First-principles data

Compound, Space group, Case, Theory, Remark, Specific surface energy [J/m²]
Au5Sn, R32, "(10-10) surface, 5.9 Å film", r²SCAN, doubtful: it includes the strain energy of another functional's geometry, 0.7
(010)-oriented La2SnO5 surface, "Pbam, No. 55", 9.7 Å film, GGA-PBEsol, -, 1.3
(100)-oriented AgCuNiSn surface, "Ama2, No. 40", 8.7 Å film, GGA-PBEsol, -, 1.1
(001)-oriented MgAgF4 surface, "P21/c, No. 14", 13.5 Å film, r2SCAN+SOC, doubtful: it includes the strain energy of another functional's geometry, 0.6
(110)-oriented Sc5Ir4Ga surface, "P4/mmm, No. 123", 4.5 Å film, r2SCAN+SOC, doubtful: it includes the strain energy of another functional's geometry, 1.6
(110)-oriented CdSn4Te5 surface, "I4, No. 79", 20.9 Å film, GGA-PBEsol, -, 0.3
ScRhCoIn, F-43m, "(110) surface, 8.8 Å film", SevenNet-0 (machine-learned potential), -, 1.4
Y5GaAl4, P4/mmm, "(110) surface, 7.5 Å film", r²SCAN, -, 1.2